- rhombohedral Ca2MgV2O8 in R-3m, rhombohedral: PBEsol (remark: doubtful) directionally averaged hole effective mass (harmonic mean) 1.782 mₑ
- MoPt2Si2Ge, (010)-cut slab, ca. 9 Å thick, in the ordered crystal's own setting, outermost Si sites occupied by V: HSE06 density of states N(E) averaged over approximately EF ± 0.2 eV 0.413 states/eV per atom